Compound & Space group & Method & Result \\
\hline
Mo1 Ni4 P1 & P-62m, #189 & DFT (r2SCAN) & calculated electronic band gap 0.0 eV \\
Ni5 Sr1(001) & Pnma, #62 & DFT (r2SCAN) & specific surface energy 1.4 J m⁻² \\